r²SCAN+rVV10 with HSE06 band edges predicts that a P-3m1 ZrS2(0001)/P-3m1 La2O2S(0001) stack, fit 2 has a hole barrier from ZrS2 into La2O2S of -0.656 eV and an electron barrier from La2O2S into ZrS2 of -3.07 eV.

r²SCAN+rVV10 with HSE06 band edges gives an Imma NiFe2O4(100) [spinel (110)]/F-43m InP(110) stack a hole barrier from NiFe2O4 into InP of -0.748 eV and an electron barrier from InP into NiFe2O4 of 0.384 eV.

r²SCAN+rVV10 with HSE06 band edges gives a F-43m GaP(110)/R-3m Ba3P2O8(0001) stack a hole barrier from GaP into Ba3P2O8 of -0.120 eV and an electron barrier from Ba3P2O8 into GaP of -4.97 eV.

r²SCAN+rVV10 with HSE06 band edges gives a Pnma GdAlO3(110)/P6_3/mmc BN(0001) stack (remark: 4f levels left out) a hole barrier from GdAlO3 into BN of 0.213 eV and an electron barrier from BN into GdAlO3 of 1.53 eV.

r²SCAN+rVV10 with HSE06 band edges gives P-1 Te3SeO8(001) on Pna21 ZnSiN2(100) a hole barrier from Te3SeO8 into ZnSiN2 of -1.03 eV and an electron barrier from ZnSiN2 into Te3SeO8 of -1.99 eV.

r²SCAN+rVV10 with HSE06 band edges gives a C2/c BiVO4(010)/Cmce Bi2TeO6(010) stack a hole barrier from BiVO4 into Bi2TeO6 of 0.526 eV and an electron barrier from Bi2TeO6 into BiVO4 of 0.699 eV.

r²SCAN+rVV10 with HSE06 band edges predicts that Cmc21 Zn2PN3(100) on Fd-3m Si(110) has a hole barrier from Zn2PN3 into Si of -1.91 eV and an electron barrier from Si into Zn2PN3 of 1.19 eV.

r²SCAN+rVV10 with HSE06 band edges gives Imma SiB3(100) on Pn-3m Cu2O(110), fit 2 a hole barrier from SiB3 into Cu2O of -0.114 eV and an electron barrier from Cu2O into SiB3 of 0.123 eV.